Simulation summary

compound, system, method, remark, result
amorphous HfO2 with 6.7 OH per nm², "reaction O-H* + MoCl5 → O-MoCl4* + HCl at a full inhibitor layer of trimethoxy(propyl)silane (bound by Si(nPr)(OMe)3 + H* → SiC5H13O2* + CH4O; 2.5 per nm²), 1.19 nm² cell", HSE06-D3(BJ)//r2SCAN+rVV10, not checked against measurements; one patch of a glass that a learned potential made; other bonds change too, "ΔE, separated reactants → separated products 0.93 eV"
clean Cu(111) surface, "reaction Ru(chd)(CO)3 → Ru(CO)3* + chd* (Ru(chd)(CO)3 = tricarbonyl(1,3-cyclohexadiene)ruthenium) at a full inhibitor layer of pyridine (bound by pyridine → C5H4N* + ½ H2; 4.7 per nm²), less one molecule per cell,, in-plane cell area 1.48 nm²", optB88-vdW//r2SCAN+rVV10, "not checked against measurements; the inhibitors move aside, over an unknown barrier", "reaction energy to the adsorbed products, relative to the separated reactants -0.59 eV"